DFT results

In2NP in P3m1 by GGA-PBEsol (remark: doubtful: it includes the strain energy of another functional's geometry) => ΔH_f 0.07 eV atom⁻¹
hexagonal Ga2InAg3C3 in P-62m by GGA-PBE (remark: doubtful: it includes the strain energy of another functional's geometry) => ΔH_f 0.64 eV atom⁻¹